At the HSE06 level, Ca₂GaIrO₆ (space group #14) shows a calculated energy band gap of 1.45 eV.

At the Boltzmann equation in r2SCAN level, Sm2Pt2O7 (space group Fd-3m) shows an off-diagonal fraction κOD/κL at room temperature (BTE, r2SCAN) of 2.47 %, a highest-to-lowest directional ratio of lattice thermal conductivity κl at room temperature obtained by solving the BTE with r2SCAN force constants of 1.00, a lattice thermal conductivity along the least conductive direction at room temperature (BTE, r2SCAN) of 16.30 W/m-K, a mean relative phonon linewidth at room temperature (r2SCAN) of 1.4 % and an average κL (r2SCAN, 300 K) of 16.3 W/m-K.

At the r2SCAN, without spin-orbit coupling, averaged at 300 K, over all directions level, Ag₂S₅Sr₂Zr (space group #12) shows an average effective mass of holes of 0.64 m_e.

At the r²SCAN level, CoCuSn₂Zr₂ (space group #156) shows a bulk modulus K of 115 GPa.

At the r²SCAN level, Ca₂Co₂GeN (space group #71) shows a maximum local magnetic moment of 1.00 μ_B, a saturation magnetic polarisation Js of 0.00 T, an abs((N_↑ − N_↓)/(N_↑ + N_↓)) at EF of 0.00 % and a magnetic energy difference ΔE = E_other − EFM (lowest-energy other order) of -32 meV per magnetic atom.

According to Meep, on r2SCAN+rVV10 with the gap of HSE06, SeSn₃Te₂ (space group #62) has a wire-grid polarizer extinction ratio at 248 nm of 25.3 dB and a transmittance of the wire-grid polariser at a wavelength of 248 nm of 51 %.

At the HSE06 level, Cd₈S₇Te (space group #216) shows a calculated energy band gap of 1.66 eV.

At the r²SCAN level, the (111) IrZr surface (space group #63) shows a surface energy σ of 1.86 J/m2.

According to r2SCAN+rVV10, Ga₂Sb₂C₄N₂H₁₆Se₇ (space group #15) has a magnetization M of 0.00 μB/atom.

According to Meep, on r2SCAN, FOTi₆ (space group #163) has a wire-grid polarizer extinction ratio at 248 nm of 21.0 dB and a transmittance of the wire-grid polariser at a wavelength of 248 nm of 48 %.

According to HSE06, on the structure from r2SCAN, of the electrons alone, at long wavelengths, wolframite nickel tungsten oxide has a n of 2.240 and an optical anisotropy Δn of 0.128.

According to r2SCAN+rVV10, the (113) Al₂AsBi surface (space group #115) has a surface energy σ of 0.72 J/m2.

According to r2SCAN+rVV10, AsNaTe₂ (space group #5) has a ρ_calc of 4.88 g/cc, a formation energy with respect to competing phases of 26 meV per atom and an E_coh of 2.72 eV/atom.

According to r²SCAN, Ca₂Cu₃ (space group #63) has an E_form of -0.08 eV/atom.

According to Boltzmann equation in r2SCAN+U, with V's mass set to 24.3, Mg₄O₅V (space group #12) (temperature: 300, mass of: V, mass: 24.3) (remark: without scattering by spins) has a b-axis lattice thermal conductivity κl at room temperature from Boltzmann transport theory in r2SCAN+U, with one element assigned a different mass of 39.76 W/m-K and a c-axis lattice thermal conductivity at room temperature from the Boltzmann transport equation in r2SCAN+U with the atomic mass of one element modified of 32.48 W/m-K.

According to r²SCAN, CrNiTe₄ (space group #12) has a magnetization M of 0.00 μB/atom.

According to r²SCAN, NbVC (space group P3m1) has a G of 81 GPa and a Young modulus of 217 GPa.

According to r²SCAN, the (321) Al₂BFe₅ surface (space group #140) has a work function of 4.39 eV.

At the ensemble Monte Carlo (on r2SCAN's valleys corrected by HSE06) level, Ca₂P₂Sr (space group #164) shows a Monte Carlo electron mobility along the field at 600 K of 12 cm² V⁻¹ s⁻¹, an electron ⟨E⟩ at 100 kV/cm, 600 K of 0.090 eV, an electron ⟨v⟩ over the first 50 nm travelled at F = 100 kV/cm and T = 600 K of 0.12 10⁷ cm/s and a 600 K electron drift velocity under an applied field of 100 kV/cm of 0.12 10⁷ cm/s.

At the Boltzmann equation in r2SCAN level, BeTe₂Zn (space group #122) (temperature: 300) shows an average κL (r2SCAN, 300 K) of 15.89 W/m-K, a lattice thermal conductivity along the least conductive direction at room temperature (BTE, r2SCAN) of 15.11 W/m-K, a highest-to-lowest directional ratio of lattice thermal conductivity κl at room temperature obtained by solving the BTE with r2SCAN force constants of 1.08, a mean relative phonon linewidth at room temperature (BTE, r2SCAN) of 0.52 % and an off-diagonal fraction κOD/κL at room temperature (BTE, r2SCAN) of 0.92 %.

At the r²SCAN level, CoSiSr (space group #129) shows a ρ0λ of 20.9 10⁻¹⁶ Ω m², a (ρλ)_min (best transport axis) of 18.9 10⁻¹⁶ Ω m², a (ρλ)_max (worst axis) of 22.0 10⁻¹⁶ Ω m² and a charge-current spin polarization Pj (majority spin positive) of 0.00 %.

At the r2SCAN+rVV10 level, Ag2HgGeTe4 (space group I-42m) shows a G of 13 GPa and a Young modulus of 36 GPa.

At the linear response in r2SCAN level, Nb2CuSi2 (space group P4/mbm) (spin-orbit: if heavy) shows a total EPC strength of 1.12.

According to r²SCAN, Fe₅GeRh₄ (space group #12) has a cell volume per atom of 13.1 Å^3/atom.

According to Ziman's formula (on r2SCAN's electron-phonon coupling, with PBEsol's spin-orbit correction), CaPtGe (space group Pnma) has a relative increase in electron-phonon resistivity with temperature at room temperature in r²SCAN (spin-orbit correction included, if any) of 0.352 % per K.

At the r²SCAN level, corundum-type Mg₄O₉Ta₂ shows an E_form of -3.11 eV/atom.

According to r2SCAN+rVV10, AgCdInS₃ (space group #9) has a cell volume per atom of 24.5 Å^3/atom.

According to Boltzmann equation in r2SCAN, CGa₂S (space group #122) has an off-diagonal fraction κOD/κL at room temperature (BTE, r2SCAN) of 0.68 %, a highest-to-lowest directional ratio of lattice thermal conductivity κl at room temperature obtained by solving the BTE with r2SCAN force constants of 1.39, a lattice thermal conductivity along the least conductive direction at room temperature (BTE, r2SCAN) of 21.11 W/m-K, a mean relative phonon linewidth at room temperature (r2SCAN) of 0.6 % and an average κL (r2SCAN, 300 K) of 23.82 W/m-K.

At the AMSET without the carriers' screening of phonons (r2SCAN's bands fitted to HSE06's, with spin-orbit coupling) level, CdI2-type germanium(II) iodide shows a μh (AMSET, 600 K) of 3 cm² V⁻¹ s⁻¹, an AMSET power factor S²σ at optimal hole doping at 600 K of 7.4 μW/(cm K²), an AMSET-predicted Seebeck coefficient α at nh = 10¹⁹ cm⁻³ and T = 600 K of 498 μV/K, a maximum p-type thermoelectric figure of merit at 600 K (assumed κL) of 0.35, a hole mobility μh at 600 K along the second-highest-mobility axis (AMSET) of 3 cm² V⁻¹ s⁻¹ and an inverse hole lifetime due to polar phonons in the impurity-free crystal at 600 K of 526.1 per ps.

At the G0W0@r2SCAN (with r2SCAN's spin-orbit coupling added) level, N₃Sc₂Y (space group #71) shows a calculated smallest direct gap from G0W0 with spin-orbit coupling of 1.71 eV and a calculated energy of the minimum direct gap above Eg in G₀W₀ with SO coupling of 0.58 eV.

At the r2SCAN+rVV10 level, CuHg2GaSe4 (space group I-42m) shows a cell volume per atom of 25.0 Å^3/atom.

At the r²SCAN level, BaLu₂Te₄ (space group #62) shows a G of 25 GPa and a Young modulus of 62 GPa.